Calculated properties

At the HSE06 level, Ti at an interstitial site in beta-Si3N4 (space group P63/m) (charge +2, spin 1, about S6 symmetry, nucleus: N with 3 Si at 1.70 to 1.73 Å, 4.47 Å from the atom with the most spin, mean of 6 alike) shows a ¹⁴N principal hyperfine coupling constant (smallest in magnitude) of 0.23 MHz, a nitrogen-14 hyperfine interaction tensor eigenvalue with the middle absolute value of 0.24 MHz, a largest-magnitude principal component of the nitrogen-14 hyperfine interaction of 0.56 MHz and a core contribution to A_iso(¹⁴N) of -0.04 MHz.